DFT results

Within hybrid DFT (HSE06), orthorhombic Cs2AgF4 (No. 64) is found to have a calculated minimum direct band gap of 2.88 eV. Within AFQMC on cohesion (against r2SCAN+rVV10), trigonal BaMg2Sb2 (No. 164) is found to have an auxiliary-field quantum Monte Carlo correction to the cohesive energy of -0.14 eV atom⁻¹. tetragonal BaMoO4 was studied in hybrid DFT (HSE06), where its calculated bandgap energy equals 5.58 eV. In the lab, it shows an optical gap of 4.5 eV (scheelite, powder, ball-milled 5 h at 500 rpm, crystallite size 24 nm, UV-Vis absorption). monoclinic Bi2O5 (No. 15) was studied in DFT (r2SCAN), where its bulk elastic modulus equals 104 GPa. rhombohedral Al4C3 was studied in r2SCAN+rVV10, where its bulk elastic modulus equals 173 GPa. Experimentally, Al4C3 (R-3m) has a bulk modulus of 233 GPa. monoclinic Y2MnFeO6 (No. 14) was studied in DFT (r2SCAN) (remark: the magnetic order is undecided), where its maximum local magnetic moment equals 3.76 μB, its saturation magnetisation μ_0M_s equals 0.10 T and its ferromagnetic stabilization energy relative to the lowest competing magnetic order equals -134 meV per magnetic atom. Within r2SCAN+rVV10, hexagonal Zr5Sn3B (No. 193) is found to have a bulk elastic modulus of 120 GPa. Within DFT (r2SCAN), tetragonal HfAl2 (No. 141) is found to have an E_f of -0.48 eV atom⁻¹. hexagonal LaNi2H6 (No. 191) was studied in the RPA on the volume (on r2SCAN's orbitals), where its equilibrium volume V_0 within the random phase approximation (RPA) equals 8.16 Å^3/atom. Within DFT (r2SCAN), rhombohedral KLi2Cu3As2 (No. 166) is found to have an atomic volume of 19.8 Å^3/atom. Within r2SCAN+rVV10, rhombohedral Li2Zn(CO3)2 (No. 148) is found to have a bulk elastic modulus of 72 GPa. orthorhombic V3Mo2B6 (No. 65) was studied in DFT (r2SCAN), where its G equals 236 GPa and its E-modulus equals 564 GPa. Within r2SCANh, orthorhombic KGe3As3 (No. 62) is found to have a calculated minimum direct band gap of 1.78 eV, a density of 4.25 g cm⁻³ and an E_hull (compound itself excluded from the hull) of 21 meV/atom. The (1 0 1) surface of monoclinic As2Se2S (No. 12) was studied in r2SCAN+rVV10, where its E_surf equals 0.25 J/m². Within DFT (r2SCAN), tetragonal KNi2S2 (No. 139) is found to have a density of 4.06 g cm⁻³, an E_hull (compound itself excluded from the hull) of 41 meV/atom, an atomization energy per atom of 3.95 eV atom⁻¹ and a total DOS at the Fermi energy of 0.58 per eV per atom. Within DFT (r2SCAN), tetragonal BaCd4Ge3 (No. 123) is found to have an E_f of -0.24 eV atom⁻¹. Within AFQMC on the volume (against r2SCAN), monoclinic Al2Se3 (No. 9) is found to have a relative AFQMC correction to the equilibrium volume of -2.6 %. Within r2SCAN+rVV10, monoclinic Mg2ZnS3 (No. 9) is found to have an E_f of -1.41 eV atom⁻¹. rhombohedral K2MnSn3O8 (No. 160) was studied in hybrid DFT (HSE06), where its atomic volume equals 16.3 Å^3/atom. Within DFT (r2SCAN), β-Mn3Al9Si is found to have a maximum local magnetic moment of 1.94 μB, a saturation magnetisation μ_0M_s of 0.33 T, an unsigned degree of spin polarisation at E_F of 4 % and a ferromagnetic stabilization energy relative to the lowest competing magnetic order of 8 meV per magnetic atom. Within DFT (r2SCAN), CuNi3O6 (Cmmm) is found to have a maximum local magnetic moment of 0.67 μB, a saturation magnetisation μ_0M_s of 0.12 T and an unsigned degree of spin polarisation at E_F of 67 %. Within DFT-PBEsol, the (0 0 1) surface of orthorhombic HfZrC (No. 74) is found to have an E_surf of 2.03 J/m². monoclinic SrLaNiRuO6 (No. 7) was studied in r2SCAN+rVV10, where its total magnetic moment per atom equals 0.00 μB per atom. tetragonal NaZn2GaSe4 (No. 82) was studied in r2SCAN+rVV10, where its density equals 4.61 g cm⁻³, its E_hull (compound itself excluded from the hull) equals 75 meV/atom and its atomization energy per atom equals 3.13 eV atom⁻¹.